First-principles data

| Formula | System | Theory | Remark | Result |
|---|---|---|---|---|
| HF-assisted hydrolysis of the Si–Si bond in the silicon cluster model SiH₂(SiH₃)-SiH₃ in aqueous solution | 3 extra explicit H2O, [etchant] = 1 M, direct route, no adduct | r2SCAN-D4/SMD//B3LYP-D4 | this method missed its lab check; the change with temperature is unreliable | log10 of the Eyring rate constant per bond (s⁻¹) at 80 °C and 1 M etchant -8.9 |
| amorphous In-Ga-Zn oxide (In:Ga:Zn = 3:1:2) | H atom (of a hydroxyl; nearest O at 0.977 and 2.04 Å; its O has In at 2.14 Å (which has 6 O), In at 2.31 Å (6 O), In at 2.46 Å (6 O)) at interstitial H (charge +1; as a hydroxyl; nearest metals In at 2.6 Å, In at 2.7 Å, In at 2.8 Å, Ga at 2.8 Å and In at 2.9 Å) | LAK on r2SCAN geometries | such values missed their lab check, which had only other elements; a learned potential made the glass | ²H quadrupole coupling constant C_Q 0.260 MHz; EFG tensor asymmetry 0.02 |
| clean (0001) surface of ruthenium | HfCl4 adsorbed on a full inhibitor layer of hexafluoroacetylacetone (enol) (bound by Hhfac → C5HO2F6* + ½ H2; 2.5 per nm²), less one molecule per cell,, 1.57 nm² surface unit cell | transition-state theory on optB88-vdW//r2SCAN+rVV10 | not checked against measurements; with estimated vibrations | Arrhenius parameter E_a of molecular desorption at 250 °C 2.33 eV; log10(k_des/s⁻¹) for molecular desorption at 150 °C -10.2; log10(k_des/s⁻¹) for molecular desorption at 250 °C -4.9; log10(k_des/s⁻¹) for molecular desorption at 350 °C -1.3 |
| amorphous InGaZnO_x (In/Ga/Zn molar ratio 4/2/3) | O atom (bonded to 1 In and 3 Zn; 3.15 Å from the defect) at interstitial H (charge +1; as a hydroxyl; nearest metals Ga at 2.3 Å, Zn at 2.4 Å, Ga at 2.8 Å, In at 3.1 Å and Zn at 3.2 Å) | DFT-r2SCAN | such values missed their lab check; a learned potential made the glass; the sign means little, as η is near 1 | C_Q(¹⁷O) 1.88 MHz; EFG tensor asymmetry 0.96 |
| the aqueous cleavage of the Si-O bond of SiF3-OSi(OH)3 (a cluster model of SiO2) by NH2OH (by its O) | 3 further explicit waters, etchant at 1 mol/L, associative path | ωB97M-V/SMD//B3LYP-D4 | this method missed its lab check | electronic energy change on forming the reactant complex from the isolated reactants -55.4 kJ/mol; TS1 electronic energy relative to infinitely separated reactants (Si-O bond forming, H transferring) -53.6 kJ/mol; electronic energy of formation of the first intermediate (adduct) from the isolated reactants -100.4 kJ/mol; electronic energy change from the separated reactants to the second transition state, in which a new Si–O bond is formed -78.9 kJ/mol; electronic energy of the second intermediate (adduct) relative to the isolated reactants -102.6 kJ/mol; electronic energy of the third transition state relative to the separated reactants (Si-O breaks and 2 H transfers) -54.2 kJ/mol |
| Ir(acac)(CO) + CH₃OH → IrH(CH₃O)(acac)(CO) (oxidative addition, gas phase) | acac: acetylacetonate | ωB97X-D3(BJ) | - | separation in the product of the oxygen and hydrogen atoms whose bond was cleaved 2.84 Å; residual O···H Mayer bond order in the product after cleavage of that bond 0.04; product Ir-O bond length (bond formed by the reaction) 1.94 Å; Mayer bond order of the product's new iridium–oxygen bond 0.85; product Ir-H bond length (bond formed by the reaction) 1.53 Å; Mayer bond order of the product's new iridium–hydrogen bond 0.96 |
| fluorine interstitial (F_i) in low-density amorphous InGaZnO₄, density 5.53 g/cc | mean over sites, E_F = E_c, versus ½F₂ | DFT-HSE06 | a learned potential made the glass; not checked against measurements | formation energy in charge state -1 -3.38 eV |
| dissociative attachment of a free electron to TeI₂ (gas phase, products TeI⁻ and I) | - | ωB97M-V//ωB97X-D3(BJ) | not checked against measurements | thermochemical threshold at 0 K -0.97 eV |
| wurtzite-type Al₀.₆₇Sc₀.₃₃N substituted with beryllium on 6.25% of the cation sites and compensating nitrogen vacancies on 2.08% of the nitrogen sites | single-domain, fully relaxed Al₂₉Sc₁₆Be₃N₄₇ supercell, one special quasi-random structure | DFT (LDA) | not checked against measurements | C11 286 GPa; C12 146 GPa; C13 131 GPa; C33 180 GPa; C44 91 GPa |
| gas-phase reaction AlH2Br → AlH + HBr | - | RPBE//PBE0-D3(BJ) | the same calculation in ωB97M-V missed its lab check | reaction enthalpy at 298 K 253.6 kJ/mol |
| an isolated pair of neutral Ba atoms | lowest electronic state found, relative to the separate atoms | scalar-relativistic PBE0 | not checked against measurements | interaction energy ΔE_int at 0.35 Å 10910.3 eV; interaction energy ΔE_int at 0.4 Å 7526.5 eV; interaction energy ΔE_int at 0.45 Å 5377.4 eV; interaction energy ΔE_int at 0.5 Å 3838.7 eV; interaction energy ΔE_int at 0.6 Å 2099.9 eV; interaction energy ΔE_int at 0.7 Å 1281.7 eV |
| La-doped polar orthorhombic (Pca2_1) ZrO₂ with La on 6.25% of cation sites, compensating vacancies on 1.56% and uncompensated vacancies on 1.56% of the O sites | fully relaxed, single Zr₃₀La₂O₆₂ SQS | DFT-PBEsol | not checked against measurements; the gap is narrow, which makes responses unsure | K_VRH 191 GPa; VRH shear modulus 92 GPa |
| the reaction 2 Ni(acac)2(g) + SiCl4(g) + 16 H2(g) → Ni2Si(s) + 10 C2H4(g) + 4 HCl(g) + 8 H2O(g) | acac: acetylacetonate | ωB97M(2) with measured sublimation enthalpies and rev-vdW-DF2's formation energy of the solid | the same calculation in ωB97M-V missed its lab check | enthalpy of reaction at 298 K 3.16 eV |
| fluorinated monoclinic HfO₂(-111) surface with 18.3 F atoms per nm² | one impact of a neutral 15 eV Ar atom, incident along the normal, aimed at a point 0.1 Å from the highest atom, which is F, on a line that passes 0.08 Å from F 1.8 Å above the top and 0.69 Å from Hf at the top, slab at 0 K | r2SCAN molecular dynamics | not checked against measurements; one trajectory, not a mean | exit angle of the scattered Ar from the surface normal 27 degrees; angle between the incoming and outgoing velocity vectors of the reflected argon 153 degrees |
| gas-phase dissociative ionization e⁻ + Si(nPr)F3 → Si(nPr)F2⁺ + F + 2 e⁻ | - | PBE0-D3(BJ)//ωB97X-D3(BJ) | not checked against measurements | thermochemical threshold at 0 K 13.95 eV |
| Tl-doped SiGe (F-43m, 6.25% of Si sites substituted, 1.5×10²¹ cm⁻³) | neutral dopants arranged periodically in an ordered alloy, fixed undoped r2SCAN cell, without spin-orbit interaction | TASK on r2SCAN geometries | the same calculation in HSE06 missed its lab check | conductivity effective mass of the undoped host with the same number of holes in the rigid-band model 0.321 m_e; unscreened plasma energy of the undoped host in the rigid-band approximation at the same hole concentration 2.51 eV |